DFT results

amorphous Ga-Zn-O with Ga:Zn = 1:2, Zn atom (bonded to 4 O; 3.29 Å from the defect) at interstitial H (charge -1; as a hydroxyl; nearest metals Zn at 2.4 Å, Zn at 2.4 Å, Ga at 2.5 Å, Zn at 2.9 Å and Zn at 3.1 Å)
functional: DFT-r2SCAN
remark: not checked against measurements; a learned potential made the glass; metals trap two of the electrons, and in HSE06 such forms are almost never as stable as charge +1; includes a lasting rearrangement of the glass; without the cell's charged background, about 0.2 eV higher per unit of positive charge; with the core hole its sign may differ
initial-state Zn 1s core-level shift (CLS) from the mean Zn binding energy in the defect-free film: -0.60 eV
Zn 1s BE shift (initial state only, same atom, defective minus pristine): -0.04 eV

the reaction MoCl5(g) + 13 SiHCl3(g) → MoSi2(s) + 11 SiCl4(g) + 13/2 H2(g)
functional: r2SCAN+rVV10//rev-vdW-DF2
remark: this method missed its lab check, putting depositions too far uphill
reaction energy (electronic): -4.65 eV
Δ_rG at 200 °C, p_i = 1 bar for every gas: -5.54 eV
Δ_rG at 300 °C, p_i = 1 bar for every gas: -5.67 eV
Δ_rG at 400 °C, p_i = 1 bar for every gas: -5.81 eV

the reaction CH3* → CH2* + H* on Si-terminated Mo5Si3(110)
functional: r2SCAN+rVV10//rev-vdW-DF2
remark: the same calculation in rev-vdW-DF2 missed its lab check; the barrier may be too low, as DFT didn't follow the whole path
activation barrier relative to the adsorbed reactant: 0.97 eV

Si3N4/GaN system (polar GaN orientations), N atom (bonded to 3 Si at 1.71 to 1.76 Å; 3.6 Å from the defect's centre; 5.3 Å into the amorphous Si3N4 from the interface at the N face (000-1) of GaN) at an N vacancy (charge -1; 3.7 Å into the amorphous Si3N4 from the interface at the Ga face (0001) of GaN) in a stack
functional: PBEsol ΔSCF on HSE06 geometries
remark: atoms' shifts narrowly missed their lab check; one small model of the interface; includes a wider rearrangement of the stack; atoms move off their sites; a lower structure may be missing; includes this model's interface dipole
N 1s binding energy minus its average over interior sites of the GaN without the defect: -0.35 eV
N 1s binding energy shift due to initial-state effects, relative to the line averaged over the GaN interior before the defect is introduced: -1.20 eV
screening contribution to the N 1s core-level shift, referenced to the average inside the GaN without the defect: 0.85 eV

amorphous Ga2O3, Ga atom (bonded to 4 O; to 5 O without the defect; 2.05 Å from the defect) at an O vacancy (charge 0; the missing O was bonded to 3 Ga; nearest metals Ga at 2.1 Å, Ga at 2.1 Å, Ga at 2.3 Å, Ga at 3.0 Å and Ga at 3.2 Å)
functional: DFT-r2SCAN
remark: not checked against measurements; a learned potential made the glass; with the core hole its sign may differ
initial-state Ga 1s core-level shift (CLS) from the mean Ga binding energy in the defect-free film: 0.51 eV
Ga 1s BE shift (initial state only, same atom, defective minus pristine): 0.44 eV

AlN(10-10) fully covered with Al–OH and N–H groups (one adsorbate per top-layer Al or N), band of the symmetric N-C stretch of CH3 bonded to N (mixed with the rock of CH3 bonded to N; 3 modes per cell) at the reacting site after the step O-H* + Hf(NMe2)4 → O-Hf(NMe2)3* + HNMe2, lateral cell size 0.9 nm²
functional: r2SCAN+rVV10
remark: noisy force constants; the product may have lower forms
lower end of the band's harmonic frequency range: 961 cm⁻¹
harmonic vibrational frequency of the band's highest mode: 994 cm⁻¹
vibrational wavenumber (harmonic, probing field normal to the surface): 986 cm⁻¹
harmonic vibrational frequency (E ∥ surface): 968 cm⁻¹

O vacancy near the amorphous HfO2/amorphous SiO2 interface, 1.4 Å into the amorphous SiO2 from interface 2, total charge +1, reaction: H in the O vacancy → the vacancy + H on a nearby anion
functional: HSE06 + transition-state theory with a kT/h prefactor
remark: one path at one site in one model; an end point may not be fully relaxed; may include a change elsewhere in the stack; more than one step, with one saddle converged; not checked against measurements
log10 of the ZPE-corrected reverse rate constant in s⁻¹ at 125 °C: -13.1
log10 of the ZPE-corrected reverse rate constant in s⁻¹ at 400 °C: -2.3

monoclinic zirconia, Al_{Zr}-Si_{Zr} associate, lowest-energy configuration for each charge state
functional: DFT-r2SCAN
remark: not checked against measurements
relaxation volume ΔV_rel of the -1 charge state, Fermi energy at the valence band edge: -3.3 Å^3
ΔV_rel (q = -1, E_F = E_C): -3.4 Å^3
sensitivity of the defect formation energy to biaxial tensile strain in the (001) plane, charge state -1, electron chemical potential at the VBM: 304 meV/%
strain derivative of the defect formation energy under uniaxial tension along [100], charge state -1, Fermi level at the VBM: 55 meV/%

zinc-blende InP [F-43m], Si on In's site next to a vacancy of In, charge -1, spin 1/2, about C1 symmetry, nucleus: P with 3 In at 2.55 to 2.56 Å, with the most spin
functional: DFT-HSE06
remark: the isotropic part lacks core polarization
³¹P isotropic hyperfine interaction a_iso: 322 MHz
axial hyperfine parameter b of phosphorus-31 (with A∥ = a + 2b): 236 MHz

IGZO [P2/m], Re_{Ga} center, Ga and Zn ordered in rows, charge +1, spin 3/2, about C1 symmetry, nucleus: O with 1 Ga at 1.87 Å, 1 Re at 1.99 Å and 1 Zn at 2.08 Å, 1.99 Å from the atom with the most spin
functional: r2SCAN on HSE06 geometries
¹⁷O quadrupole coupling constant: 5.14 MHz
integrated spin magnetization in the atom's Voronoi volume: 0.152 electrons

Ge(100)-p(2×2) (clean, buckled dimers), reacted H2Se (split into HSe (on Ge) and H (on Ge)), at a coverage of 0.78/nm²
functional: r2SCAN on r2SCAN+rVV10 geometries
remark: other products may be lower
ΔE_vac relative to the adsorbate-free surface: 0.19 eV

(001)-oriented anatase TiO2 after surface hydroxylation (4.7 × 10¹⁴ terminal OH groups/cm²), C atom (in C6H19N2Si, which has no bond to the surface; bonded to 3 H and N; C-N 1.46 Å) of reacted SiMe2(NMe2)2 (turned into C6H19N2Si (with H from the slab, with no bond to the surface)), at a coverage of 0.78/nm²
functional: HSE06 ΔSCF on r2SCAN+rVV10 geometries
remark: not checked against measurements; the real surface's full reconstruction is left out; other products may be lower
C 1s CLS (ref.: C bonded to 3 H and 1 N in BDMADMS gas): 0.13 eV